Calculated properties

At the DFT (r2SCAN) level, a neutral phosphorus vacancy defect in K4PtP2 (R-3m) (28-atom cell) shows a density of states within about 0.4 eV of the Fermi level of 0.671 states/eV per atom.
According to r2SCAN+D3(BJ), a gallium atom occupying a platinum lattice site (site 1 of 3) in TaPt3Se6Te2 (P3m1) (1 in 9) has a density of states within about 0.4 eV of the Fermi level of 0.340 states/eV per atom.
At the r2SCAN+D3(BJ) level, Hf substituting for Nb (site 1 of 2) in NbSe2 (P63/mmc) (1 in 12) shows a density of states within about 0.4 eV of the Fermi level of 0.588 states/eV per atom.
At the WC level, a manganese atom occupying a nickel lattice site in ScNi4Ga (F-43m) (1 in 16) shows a density of states within about 0.4 eV of the Fermi level of 0.759 states/eV per atom, a spin polarisation near the Fermi level of -1.09 %, a net spin moment of the cell of 3.274 μB and a largest spin moment on one atom of 2.697 μB.
According to DFT-LDA, an arsenic atom occupying a gallium lattice site in MnGaGe (P4/nmm) (1 in 8) has a density of states within about 0.4 eV of the Fermi level of 0.679 states/eV per atom, a spin polarisation near the Fermi level of -41.48 %, a net spin moment of the cell of 9.983 μB and a largest spin moment on one atom of 1.451 μB.
According to OFR2, a neutral Ir-on-Y antisite in Y2Ir3Ga (R-3m) (48-atom cell) has a density of states within about 0.4 eV of the Fermi level of 0.667 states/eV per atom.
At the mBEEF level, YScAsSe (R3m) shows a density of states within about 0.4 eV of the Fermi level of 0.457 states/eV per atom.
According to WC, a neutral bismuth interstitial in Mg2BiN (R-3m) (28-atom cell) has a density of states within about 0.4 eV of the Fermi level of 0.123 states/eV per atom.
According to DFT-LDA, an arsenic atom occupying a palladium lattice site in PdNiGe (P4/nmm) (1 in 8) has a density of states within about 0.4 eV of the Fermi level of 0.356 states/eV per atom.
At the DFT (PBEsol) level, TiCu4 (I4/m) shows a density of states within about 0.4 eV of the Fermi level of 0.562 states/eV per atom.
At the DFT (r2SCAN) level, an antimony atom occupying a germanium lattice site (site 3 of 4) in Ge4C (R-3m) (1 in 24) shows a density of states within about 0.4 eV of the Fermi level of 0.143 states/eV per atom.
According to r2SCAN+SOC, Ag substituting for Au (3-fold site) in Sr2Au6Ge3 (P31m) (1 in 18) has a density of states within about 0.4 eV of the Fermi level of 0.370 states/eV per atom.
According to DFT (r2SCAN), WNi2 (Immm) has a density of states within about 0.4 eV of the Fermi level of 0.573 states/eV per atom.
According to WC, neutral interstitial nitrogen in Nb3Mo3SnGe (R3) (32-atom cell) has a density of states within about 0.4 eV of the Fermi level of 0.475 states/eV per atom.
At the hybrid DFT (HSE06) level, HfZr7S4 (Cmc21) (far pair) shows a density of states within about 0.4 eV of the Fermi level of 0.345 states/eV per atom.
At the optB86b-vdW level, Ni2InBi (P-6m2) shows a density of states within about 0.4 eV of the Fermi level of 0.643 states/eV per atom.
At the vdW-DF-C09 level, Sr3BiO6 (R-3) shows a density of states within about 0.4 eV of the Fermi level of 1.080 states/eV per atom.
According to DFT-LDA, a neutral tellurium vacancy defect (next to 1 Ga and 5 In) in In2GaTe2Se (I4mm) (30-atom cell) has a density of states within about 0.4 eV of the Fermi level of 0.366 states/eV per atom.
At the DFT (PBEsol) level, a two-dimensional structure of CuBi shows a density of states within about 0.4 eV of the Fermi level of 0.339 states/eV per atom.
At the DFT (r2SCAN) level, NbPd5Al (P4/mmm) shows a density of states within about 0.4 eV of the Fermi level of 0.448 states/eV per atom.
At the DFT (r2SCAN) level, Ba3MgAg2 (P4/mmm) shows a density of states within about 0.4 eV of the Fermi level of 0.866 states/eV per atom.
According to DFT (r2SCAN), a zinc atom occupying a cobalt lattice site (4-fold site) in Co2P (P-62m) (1 in 18) (remark: doubtful) has a density of states within about 0.4 eV of the Fermi level of 0.584 states/eV per atom, a spin polarisation near the Fermi level of -46.69 %, a net spin moment of the cell of 7.202 μB and a largest spin moment on one atom of 1.451 μB.
At the DFT (PBEsol) level, a lanthanum atom occupying an yttrium lattice site in YVOSe2 (C2/m) (1 in 6) shows a density of states within about 0.4 eV of the Fermi level of 0.571 states/eV per atom, a spin polarisation near the Fermi level of 91.31 %, a net spin moment of the cell of 12.12 μB and a largest spin moment on one atom of 1.875 μB.
At the hybrid DFT (HSE06) level, ordered CoSi0.75Ge0.25 (Cm) shows a density of states within about 0.4 eV of the Fermi level of 0.312 states/eV per atom.